Formula; Space group; Theory; Remark; Density of electronic states g(E) within roughly 0.2 eV on either side of the Fermi level [states/eV per atom]
Ba2TiSnSe6; Fm-3m; TPSS; doubtful; 0.414